Calculated properties

When GaN(10-10), starting from the clean surface, with 4.1 N per nm² each exchanged for 3 Cl (surface unit cell of 0.99 nm²) is calculated with RPBE//r2SCAN+rVV10 (remark: a rebuilt layer, which a real surface needn't reach), the vacuum-level shift ΔE_vac from the unmodified surface, with the slab-interior potential as reference is 1.59 eV.

When a vacancy–Cu defect pair (Va_Co–Cu_Co) in fluorite-type CoSi2 [#225] (most stable configuration on the diffusion path) is calculated with GGA-PBEsol (remark: a rival form or path lies close; not checked against measurements), the V_rel is -1.4 Å^3.

When SiH4/monolayer WS2, freestanding (molecularly adsorbed at 0.72 per nm²) is calculated with ωB97M-V//r2SCAN+rVV10 (remark: not checked against measurements), the E_slab+ads − E_slab − E_ads,free is -0.23 eV.

When PH3 adsorbed on clean cubic TaN(100) (distorted) (molecularly adsorbed at 0.65 per nm²) is calculated with rev-vdW-DF2 (remark: the same calculation in r2SCAN+rVV10 missed its lab check; the thin slab distorts; the surface is metastable, as it has a lower form), the E_slab+ads − E_slab − E_ads,free is -0.95 eV.

When SiH3(NEt2) adsorbed on hydroxylated anatase TiO2(001), with 4.7 terminal OH per nm² (molecularly adsorbed at 0.78 per nm²) is calculated with r2SCAN+rVV10 (remark: not checked against measurements; the real surface's reconstruction is left out; at best metastable, as a reacted form is lower in r2SCAN+rVV10), the E_slab+ads − E_slab − E_ads,free is -0.94 eV.

When near-interface Al_Ga with added F in a-SiO2/a-InGaZnO4 (model 2) (depth in a-InGaZnO4 = 2.3 Å, relative to interface 1) is calculated with HSE (remark: one site in one model; its depth differs with its charge), the total spin magnetic moment (q = +2) is 1 Bohr magnetons and the Hirshfeld spin on the main spin-bearing atom, O, q = +2 is 0.57 Bohr magnetons.

When randomly distributed F_Ir substitutional defects in IrAl [#221] (c = 2.8/100 per lattice site, or 6% relative to Ir sites only) is calculated with GGA-PBEsol (remark: many defects may have changed form on relaxing), the typical F–F nearest-neighbor distance is 4.75 angstrom, the typical d_NN(F→Ir) is 2.65 angstrom, the typical d_NN(F→Al) is 1.98 angstrom, the typical Ir–Ir nearest-neighbor distance is 2.96 angstrom, the typical d_NN(Ir→Al) is 2.57 angstrom and the typical Al–Al nearest-neighbor distance is 2.96 angstrom.

We ran r2SCAN+rVV10 on an inhibitor layer of CF3COOH (bound by CF3COOH + OH* → C2O2F3* + H2O) on amorphous Al2O3 with 7.2 OH per nm² (1.11 nm² cell) (remark: this method missed its lab check on layers' densities and losses; one patch of a glass that a learned potential made; the slab has a lower form) and found that its differential reaction energy per molecule between coverages of 0 and 0.9 nm⁻² is -1.01 eV, its differential reaction energy per molecule between coverages of 0.9 and 1.8 nm⁻² is -0.90 eV, its differential reaction energy per molecule between coverages of 1.8 and 2.7 nm⁻² is -0.40 eV, its differential reaction energy per molecule between coverages of 2.7 and 3.6 nm⁻² is -0.28 eV and its differential reaction energy per molecule between coverages of 3.6 and 4.5 nm⁻² is 0.10 eV.